{"compound": "CsNiInF6", "space_group": "Imma, #74", "method": "r²SCAN+U", "net moment [μB/atom]": 0.0}
{"compound": "La3Fe2Sn7", "space_group": "Cmmm, #65", "method": "r2SCAN", "net moment [μB/atom]": 0.0}
{"compound": "MnNi9In2", "space_group": "P4/mmm, #123", "method": "r2SCAN", "net moment [μB/atom]": 0.6}
{"compound": "In5Ti2Cl12", "space_group": "C2/m, #12", "method": "r²SCAN+U+rVV10", "net moment [μB/atom]": 0.0}
{"compound": "Sc3CAs", "space_group": "Cmcm, #63", "method": "r2SCAN", "net moment [μB/atom]": 0.0}
{"compound": "LiCoF4", "space_group": "P21/c, #14", "method": "r²SCAN+U", "net moment [μB/atom]": 0.0}
{"compound": "Sc12Cu5Sn", "space_group": "Immm, #71", "method": "r2SCAN", "net moment [μB/atom]": 0.0}
{"compound": "CsCrF6", "space_group": "R-3m, #166", "method": "r²SCAN+U", "net moment [μB/atom]": 0.1}
{"compound": "Li4CePu3S8", "space_group": "R-3m", "method": "r2SCAN", "net moment [μB/atom]": 0.0}
{"compound": "EuCo9Si2", "space_group": "I41/amd, #141", "method": "r2SCAN", "net moment [μB/atom]": 0.5}
{"compound": "MgHf3Fe8", "space_group": "R3m", "method": "r2SCAN", "net moment [μB/atom]": 1.2}
{"compound": "NiVTe2", "space_group": "Cmce, #64", "method": "r²SCAN+rVV10", "net moment [μB/atom]": 0.0}
{"compound": "PuCl4", "space_group": "Cmmm, #65", "method": "r²SCAN+rVV10", "net moment [μB/atom]": 0.8}
{"compound": "SrLaFe2O6", "space_group": "R32, #155", "method": "r²SCAN+U", "net moment [μB/atom]": 0.9}
{"compound": "Sc6CuZn3", "space_group": "P21/m", "method": "r2SCAN", "net moment [μB/atom]": 0.0}
{"compound": "CaCo2Si2N", "space_group": "I4/mmm", "method": "r2SCAN", "net moment [μB/atom]": 0.1}
{"compound": "Li2NpSnCl8", "space_group": "P-1, #2", "method": "r²SCAN+U", "net moment [μB/atom]": 0.2}
{"compound": "La3Co7Al2", "space_group": "R-3m, #166", "method": "r2SCAN", "net moment [μB/atom]": 0.0}
{"compound": "K2PaPo3", "space_group": "C2/m, #12", "method": "r²SCAN+rVV10", "net moment [μB/atom]": 0.0}
{"compound": "LiCu2BP2O8(OH)2", "space_group": "P212121, #19", "method": "r²SCAN+U", "net moment [μB/atom]": 0.0}
{"compound": "LiFe(SeO3)2", "space_group": "I-42d, #122", "method": "r²SCAN+U", "net moment [μB/atom]": 0.0}
{"compound": "Na3YPa2Se6", "space_group": "C2/m, #12", "method": "r²SCAN+rVV10", "net moment [μB/atom]": 0.0}
{"compound": "Ba2YPdO6", "space_group": "Fm-3m, #225", "method": "r2SCAN", "net moment [μB/atom]": 0.1}
{"compound": "CaNiCoO(PO4)2", "space_group": "Pm, #6", "method": "r²SCAN+U", "net moment [μB/atom]": 0.0}